Computed values

water-induced Si–O bond rupture in a low-κ organosilicate modeled as a Si(OSiH3)2(CH3)-OSiH3 cluster in aqueous solution, extra explicit H2O: 3, medium: pure water, mechanism: associative | DLPNO-CCSD(T)/CBS//B3LYP-D4 plus ωB97M-V/SMD solvation (remark: this method missed its lab check; in ωB97M-V/SMD it lies below a neighboring minimum, so is no barrier from that side) | G_rel of the 2nd TS (H transfer, 25 °C, reference: reactants at infinite separation) 117.7 kJ mol⁻¹
cleavage of the Ge-H bond in Ge(GeH3)2(OH)-H (Ge cluster model) by aqueous OH⁻, associative attack at 1 molar etchant, with 3 more water molecules included explicitly | ωB97M-V/SMD//B3LYP-D4 (remark: this method missed its lab check; no saddle was found, so a constrained structure stands in for it) | ΔG(isolated reactants → transition state 2) for cleavage of the Ge–H bond at 25 °C 98.5 kJ mol⁻¹
Si-N bond-breaking reaction in wet etching of silicon nitride by aqueous F⁻ (cluster model Si(OH)3-NH2), no further explicit waters, etchant at 1 mol/L, associative path | PBE0-D3(BJ)/SMD//B3LYP-D4 (remark: this method missed its lab check; in ωB97M-V/SMD it lies below a neighboring minimum, so is no barrier from that side; with so few waters the separated reactants lie too high, so the etchant seems too reactive) | ΔG(isolated reactants → transition state 2) for cleavage of the Si–N bond at 25 °C -17.0 kJ mol⁻¹
scission of the Si-N bond of Si(NH2)3-NHSi(NH2)3 (a Si3N4 model cluster) by HF2⁻ in aqueous solution, associative attack at 1 molar etchant, with 3 more water molecules included explicitly | ωB97M-V/C-PCM//B3LYP-D4 (remark: this method missed its lab check; in ωB97M-V/SMD it lies below a neighboring minimum, so is no barrier from that side) | G_rel of the 2nd TS (H transfer, 25 °C, reference: reactants at infinite separation) 41.4 kJ mol⁻¹
Si-O scission by H3PO4 (aqueous, HSQ cluster model SiH(OSiH3)2-OSiH3), associative attack at 1 molar etchant, with 3 more water molecules included explicitly | r2SCAN-D4/SMD//B3LYP-D4 (remark: this method missed its lab check; in ωB97M-V/SMD it lies below a neighboring minimum, so is no barrier from that side) | ΔG_TS2 (Si-O breaking + H transfer, T = 25 °C, relative to the free reactants) 60.4 kJ mol⁻¹
hydrolytic cleavage of the boron–nitrogen bond of the SiBN model compound B(OH)2-NHSiH3 facilitated by aqueous H3PO4, associative attack at 1 molar etchant, with 3 more water molecules included explicitly | ωB97M-V/C-PCM//B3LYP-D4 (remark: this method missed its lab check; in ωB97M-V/SMD it lies below a neighboring minimum, so is no barrier from that side) | G_rel of the 2nd TS (H transfer, 25 °C, reference: reactants at infinite separation) 26.0 kJ mol⁻¹
Si–N bond cleavage by HF together with H3O⁺ in the silicon nitride cluster model SiF3-NHSiH3 in aqueous solution, microsolvated by 3 additional H2O, c(preassociated etchant) = 1 mol/L, associative path | ωB97M-V/C-PCM//B3LYP-D4 (remark: this method missed its lab check; in ωB97M-V/SMD it lies below a neighboring minimum, so is no barrier from that side) | G_rel of the 2nd TS (H transfer, 25 °C, reference: reactants at infinite separation) 41.4 kJ mol⁻¹
the aqueous cleavage of the Si-O bond of Si((CH2)3NH2)(OH)2-OSiH3 (a cluster model of a low-k film or a silane's monolayer) by HF with H3O⁺, 3 further explicit waters, etchant at 1 mol/L, its parts already together, associative path | r2SCAN-D4/SMD//B3LYP-D4 (remark: this method missed its lab check; in ωB97M-V/SMD it lies below a neighboring minimum, so is no barrier from that side) | G_rel of the 2nd TS (H transfer, 25 °C, reference: reactants at infinite separation) -14.5 kJ mol⁻¹